Computed values

compound, symmetry, theory, magnetic moment [μB/atom]
ordered Mg₀.₇₅Cd₀.₂₅Sb₂, C222, r2SCAN+rVV10, 0.00